{"compound": "amorphous In-Ga-Zn oxide (In:Ga:Zn = 4:2:3)", "system": "In atom (neighbours O at 2.07, 2.16, 2.19, 2.25 and 2.32 Å; nearest metal Ga at 2.97 Å; 2.25 Å from the defect) at an O vacancy holding one H (charge 0; as H on metal; the missing O was bonded to 2 In and 2 Zn; nearest metals In at 1.9 Å, Zn at 2.2 Å, In at 2.3 Å, Zn at 2.3 Å and In at 3.3 Å)", "method": "r2SCAN", "remark": "a learned potential made the glass; this form is never the stable one in HSE06", "integrated s spin density within the atom's PAW sphere [electrons]": 0.034, "p-orbital spin population in the atom's PAW sphere [electrons]": 0.032, "d-orbital spin population in the atom's PAW sphere [electrons]": 0.007}
{"compound": "clean Pd(111) surface", "system": "reacted XeF2 (split into Xe (on Pd) and 2 × F (on Pd)), coverage 0.95 per nm²", "method": "r²SCAN on r²SCAN+rVV10 geometries", "remark": "other products may be lower", "surface work function in the presence of the adsorbate [eV]": 5.31}
{"compound": "gaseous Hf(NMe2)2(OH)", "system": "name: bis(dimethylamido)(hydroxo)hafnium", "method": "binary-encounter-Bethe (BEB) theory on G0W0 levels//ωB97X-D3(BJ)", "remark": "not checked against measurements", "total electron-impact ionization cross section Q_ion(50 eV) [Å²]": 24.2, "total electron-impact ionization cross section Q_ion(70 eV) [Å²]": 25.3, "total electron-impact ionization cross section Q_ion(100 eV) [Å²]": 24.5, "total electron-impact ionization cross section Q_ion(200 eV) [Å²]": 19.4, "total electron-impact ionization cross section Q_ion(500 eV) [Å²]": 11.3, "total electron-impact ionization cross section Q_ion(1000 eV) [Å²]": 6.87}
{"compound": "elementary step CHCHCH* + * → C2H2* + CH* on Al-terminated NiAl(100)", "method": "RPBE//rev-vdW-DF2", "remark": "a much lower path may exist", "intrinsic activation energy of the surface step, from the adsorbed reactant [eV]": 2.10}
{"compound": "Mo(CO)6 at Si-terminated MoSi2(112) (tetragonal polymorph) precovered by 4.8 CH3 per nm²", "system": "1.65 nm² cell", "method": "rev-vdW-DF2", "remark": "this method missed its lab check on clean surfaces", "adsorption energy ΔE_ads (exothermic negative) [eV]": -0.32}
{"compound": "ZrC", "space_group": "Fm-3m", "system": "gold atom occupying a carbon lattice site (AuC), rich limits set by the pure elements or spontaneous vacancies, ignoring other compounds", "method": "PBEsol on r²SCAN geometries", "remark": "not checked against measurements", "dissolution energy of Au from bulk Au (Zr-rich) [eV]": 2.76, "dissolution energy of Au from bulk Au (C-rich) [eV]": 3.72}
{"compound": "clean Al(111) surface", "system": "band of the skeletal bend at C bonded to Mo and O (mixed with the skeletal bend at Mo bonded to three Al and five C; the highest in wavenumber of 4 such; 3 modes per cell) at the reacting site after the step Mo(CO)6 → Mo(CO)5* + CO*, 1.1 nm² cell", "method": "rev-vdW-DF2", "remark": "such values missed their lab check in r2SCAN+rVV10; the product may have lower forms", "intensity-weighted band centre (harmonic) [cm-1]": 580}
{"compound": "Si(111), with one Br on each top Si atom", "system": "etch step (*Si)3SiBr + HCl(g) → (*Si)2SiBrCl + *SiH (HCl breaking the Si-Si back bond), 1.15 nm² cell", "method": "r²SCAN+rVV10", "remark": "its k-points omit Γ, so the gap may be too wide", "computed E_gap (thin slab, incl. surface states, before reaction) [eV]": 1.28, "computed band gap of the thin slab at the transition state, including surface states [eV]": 1.20, "computed E_gap (thin slab, incl. surface states, products adsorbed) [eV]": 1.33}
{"compound": "solute Cu at the Σ11 (113) [1-10] symmetric tilt boundary of a bcc Mo bicrystal", "system": "substituting for Mo, 1.01 solute atoms per nm²", "method": "PBEsol + Landauer transport", "remark": "the same calculation in r2SCAN missed its lab check on pure metals' clean boundaries; may not be converged", "excess specific resistance relative to the clean boundary [fΩ m²]": 0.036, "Sharvin-corrected specific resistance [fΩ m²]": 0.853, "average reflection probability R [%]": 51.8, "ballistic Landauer conductance per unit area [×10¹⁵ S/m²]": 0.6075}
{"compound": "Ga dangling bond back-bonded to three As atoms near the Al2O3/In0.5Ga0.5As(110) interface", "system": "1.2 Å into the In0.5Ga0.5As from interface 1, the upper (110) face of In0.5Ga0.5As against Al2O3, total charge 0, reaction: Ga• + H2 → Ga-H + H", "method": "r2SCAN", "remark": "one path at one site in one model; the released atom ends up bonded, not free; not checked against measurements", "activation energy of the forward reaction [eV]": 0.58}
{"compound": "rhombohedral BaTiO3", "system": "manganese atom occupying a barium lattice site (MnBa)", "method": "DD-RSH-CAM", "remark": "less sure for a partly filled d or f shell; this method missed its lab check", "donor level (1+/0) above E_v [eV]": 2.46, "donor level (1+/0) below E_c [eV]": 2.73, "acceptor level (0/1-) above E_v [eV]": 4.05, "acceptor level (0/1-) below E_c [eV]": 1.15}
{"compound": "gaseous RhCl3(CO)2", "method": "ωB97M-V//ωB97X-D3(BJ)", "ground-state multiplicity": 1}
{"compound": "zinc-blende BP", "system": "rhodium atom occupying a boron lattice site (RhB)", "method": "DD-RSH-CAM", "remark": "a charge may not be stable", "maximum stable charge state, q_max [e]": 2}
{"compound": "monoclinic (P21/c) HfO2 with Er on 6.25% of the cation sites and compensating vacancies on 1.56% of the O sites", "system": "clamped to the polar phase's (111) plane at 0% biaxial strain, in its own lowest orientation, one quasi-random Hf30Er2O63 cell", "method": "HSE06 on r²SCAN+rVV10 geometries", "remark": "not checked against measurements; the monoclinic phase is strongly distorted", "energy referenced to the polar Pca21 film [meV per formula unit]": 8.5}
{"compound": "fluorinated m-HfO2(-111) slab with 18.3 F atoms per nm² of surface", "system": "intact adsorbed Hf(NEtMe)4, coverage 0.76 per nm²", "method": "r²SCAN on r²SCAN+rVV10 geometries", "remark": "the surface is metastable, as it has a lower form; a bond of the surface opens", "ΔVL on adsorption with respect to the adsorbate-free substrate [eV]": -1.64}
{"compound": "P63mc AlN containing 3.0×10²¹ cm⁻³ of S_N substitutional defects (6.25% of N sites)", "system": "periodic array of neutral dopants, at the undoped r2SCAN lattice, no spin-orbit coupling", "method": "TASK on r²SCAN geometries", "remark": "not checked against measurements; the conduction band edge is ill-defined", "energy shift of the lowest minority-spin split CBM level relative to the undoped host [eV]": -0.600, "minority-spin CB edge spectral weight in the lowest split component [%]": 46, "change in energy with doping of the next-to-lowest level split from the bottom of the conduction band, for minority spin [eV]": 0.589, "minority-spin spectral weight of the second-lowest level of the split conduction band edge [%]": 42}
{"compound": "amorphous oxide with a metal composition of In:Ga:Zn = 1:1:2", "system": "O atom (bonded to 2 Ga and 1 Zn; 3.14 Å from the defect) at an O vacancy (charge 0; the missing O was bonded to 1 In and 2 Zn; nearest metals Zn at 1.6 Å, Zn at 1.6 Å, In at 2.1 Å, Zn at 2.8 Å and In at 3.0 Å)", "method": "HSE06 on r²SCAN geometries", "remark": "such values missed their lab check; a learned potential made the glass", "electric quadrupole coupling constant C_Q of the O-17 nucleus [MHz]": 6.17}
{"compound": "gas-phase IrCl(CO)3 + AlI3 ligand-exchange product complex before dissociation into IrI(CO)3 and AlClI2", "system": "singlet", "method": "ωB97X-D3(BJ)", "Al–Cl distance (bond formed in the reaction) [Å]": 2.10, "Mayer bond order of the Al–Cl bond formed in the reaction": 1.20}
{"compound": "beta-Ga2O3", "space_group": "C2/m", "system": "Mg on Ga's site next to a vacancy of Ga, on the Ga site with 4 O neighbours at a mean 1.84 Å and the Ga site with 6 O neighbours at a mean 2.00 Å, net spin 2 μB at charge -2 and 1 μB at charge -3, in a metastable form at charge -3", "method": "DD-r²SCAN", "remark": "the pair isn't bound at some charges; the host also self-traps holes; its two charges lie on unlike sites; such barriers missed their lab check, and real ones can be far lower", "activation barrier for capture of a hole at charge -3, Marcus model [eV]": 0.82}
{"compound": "gas-phase reaction SiF4 + HN(CH3)2 → SiF3N(CH3)2 + HF", "method": "transition-state theory with Eckart tunneling on ωB97M-V//ωB97X-D3(BJ)", "remark": "this method missed its lab check on rates", "log₁₀ reaction probability per collision (100 °C, high-pressure limit)": -16.5, "log₁₀ reaction probability per collision (200 °C, high-pressure limit)": -14.1, "log₁₀ reaction probability per collision (300 °C, high-pressure limit)": -12.4, "log₁₀ reaction probability per collision (400 °C, high-pressure limit)": -11.3}
{"compound": "amorphous In-Zn oxide (In:Zn = 1:1)", "system": "O atom (bonded to 4 In; 3.24 Å from the defect) at an O vacancy (charge +2; the missing O was bonded to 2 In and 2 Zn; nearest metals Zn at 2.4 Å, In at 2.5 Å, Zn at 2.7 Å, In at 2.8 Å and Zn at 2.9 Å)", "method": "r2SCAN", "remark": "such values missed their lab check; a learned potential made the glass", "electric quadrupole coupling constant C_Q of the O-17 nucleus [MHz]": -1.73, "quadrupolar asymmetry parameter η_Q": 0.59}
{"compound": "the reaction Ta((CH3)3CN)(N(CH3)2)2(NH2)* + H* → Ta((CH3)3CN)(N(CH3)2)(NH2)* + HN(CH3)2* on N-terminated ε-TaN(10-11)", "method": "harmonic transition-state theory on r²SCAN+rVV10//rev-vdW-DF2", "remark": "the same calculation in rev-vdW-DF2 missed its lab check on barriers", "log10 of the forward rate constant in s⁻¹ at 200 °C, per site at unit coverages": -7.9, "log10 of the forward rate constant in s⁻¹ at 300 °C, per site at unit coverages": -4.0, "log10 of the forward rate constant in s⁻¹ at 400 °C, per site at unit coverages": -1.3}
{"compound": "Rh(acac)3* -> Rh(CH3C(O)CHC(CH2)O)(acac)2* + H* on Rh(111), Zn precoverage 15.9 per nm²", "system": "1.57 nm² cell, acac: acetylacetonate", "method": "harmonic transition-state theory on r²SCAN+rVV10//rev-vdW-DF2", "remark": "the same calculation in rev-vdW-DF2 missed its lab check on clean surfaces' barriers; the slab's lower magnetic state isn't used; may be too fast, as any rise to the separated fragments isn't counted", "log10(k_f/s⁻¹) at 200 °C": -2.4, "log10(k_f/s⁻¹) at 300 °C": 0.1, "log10(k_f/s⁻¹) at 400 °C": 1.9, "log10 of the fraction of gas-phase collisions with the surface that lead to reaction at 300 °C": -13.2}
{"compound": "wet-etch step in which H3PO4 in water breaks the Sc-O bond of the Sc2O3 cluster model ScF2(H2O)-OSc(OH)2(H2O)", "system": "3 further explicit waters, etchant at 1 mol/L, an alternative to the lowest path found, a path on which the metal first binds the new group", "method": "ωB97M-V/SMD//B3LYP-D4", "remark": "this method missed its lab check; the metal has fewer neighbors than in many solids, so may react far more easily than its film; the metal may hold too few waters; ωB97M-V's barriers on metals are below measured ones; forms with a further bridge, which can be much lower, were left out", "Gibbs free energy barrier at 25 °C (largest rise from the reactants or any preceding minimum) [kJ mol⁻¹]": 52.1}
{"compound": "indium gallium oxide (amorphous, 3 In per 1 Ga)", "system": "mean spectrum of 8 random O atoms, defect-free, quenched sample 8, 1 eV broadening, energy scale calibrated to ZnO's measured peak", "method": "r²SCAN with a full core hole", "remark": "not checked against measurements; a learned potential made the glass", "O K-edge XAS peak cross-section (1st of 2 peaks) [Mb]": 0.93, "maximum cross-section σ_max of O K-edge absorption peak 2 of 2 [Mb]": 0.76}
{"compound": "O vacancy with 2 added H atoms near the amorphous Al2O3/amorphous SiO2 interface", "system": "1.7 Å into the amorphous SiO2 from interface 1", "method": "HSE06", "remark": "one site in one model; the passivant doesn't stay bonded at the defect", "net spin moment of the cell at charge +4 [μ_B]": 0.00}
{"compound": "W(110) with half a monolayer of O adsorbed at three-fold hollows in a (2×1) pattern", "system": "In atom (in C2H6In; bonded to 2 C, and to 3 W of the surface) of the adsorbed product of the step InMe3 → InMe2* + Me*, coverage 0.88 per nm²", "method": "PBEsol ΔSCF on r²SCAN+rVV10 geometries", "remark": "not checked against measurements; the product may have lower forms", "work-function-corrected In 3d5/2 core-level shift relative to In bonded to 3 C in gaseous InMe3 (adsorbate-free surface Φ added) [eV]": -1.34}
{"compound": "α-cristobalite SiO2(101) surface with 4.9 single silanol groups per nm²", "system": "band of the O-H stretch of weakly hydrogen-bonded OH bonded to Si (the lower in wavenumber of 2 such; 2 modes per cell) at the reacting site after the step O-SiMe3* + AlCl3 → O-AlCl2* + SiMe3Cl (earlier: SiMe3(NMe2) binds at O-H and loses NMe2 as HNMe2), 1.6 nm² cell", "method": "rev-vdW-DF2", "remark": "such values missed their lab check in r2SCAN+rVV10; the product may have lower forms", "intensity-weighted band centre (harmonic) [cm-1]": 3531}
{"compound": "Cl⁻ + TaBr4⁺ ion-pair channel of gas-phase TaClBr4 under electron impact", "method": "CCSD(T)//ωB97X-D3(BJ)", "remark": "not checked against measurements", "0 K thermochemical limit for the reaction [eV]": 6.84}
{"compound": "second transition-state structure of F⁻-induced Si-N bond rupture in aqueous SiF3-N(SiH3)2 (Si₃N₄ cluster)", "system": "2 further explicit waters, etchant at 1 mol/L, associative path; at this point: Si-O forms", "method": "ωB97M-V/SMD//B3LYP-D4", "WBI(Si–N_leaving)": 0.67, "central Si atomic charge (IAO) [e]": 1.97, "IAO atomic charge on the departing N atom [e]": -1.34, "Si-O Wiberg bond order (forming bond)": 0.12}
{"compound": "a-Hf2Si2O5N2", "system": "one triplet O2 molecule, at one cell's bottleneck, in a ring of 2 Hf, 4 Si, 2 N and 4 O atoms, centred 1.84 Å from the nearest atom of the undisturbed glass, closest contact O to O 2.32 Å, at the transition state", "method": "r²SCAN+rVV10", "remark": "a learned potential made the glass; the search can miss sites where the gas takes an electron or reacts; for the intact gas, which may also react with the glass", "net charge of the molecule from Bader analysis [e]": -0.19, "fraction of the gas-phase spin moment remaining localized on the molecule": 0.91, "molecular bond distance d_mol [Å]": 1.237, "largest single-atom displacement of the glass network [Å]": 0.61, "strain energy of the glass network [eV]": 1.11}
{"compound": "wurtzite GaN", "system": "lithium atom occupying a gallium lattice site complexed with a scandium atom occupying a gallium lattice site (LiGa–ScGa), charge 0, spin 1, about Cs symmetry, nucleus: Ga with 4 N at 1.93 to 1.95 Å, 1.95 Å from the atom with the most spin, mean of 2 alike", "method": "HSE06", "C_Q(⁶⁹Ga) [MHz]": 13.8, "electric field gradient asymmetry parameter": 0.23, "spin density integrated over the atom's Voronoi cell [electrons]": -0.006, "PAW-sphere s spin population of the atom [electrons]": -0.006, "p-orbital spin population in the atom's PAW sphere [electrons]": -0.011, "d-orbital spin population in the atom's PAW sphere [electrons]": 0.009}